Within r2SCAN, Cl diffusion along the Σ = 5 symmetrical [001] tilt boundary on the (310) plane in body-centred cubic Mo (remark: this method missed its lab check) is found to have an Em(Cl_i) along [001], interstitial or interstitialcy of 1.02 eV and an Em(Cl_i) along [1-30], interstitial or interstitialcy of 1.02 eV.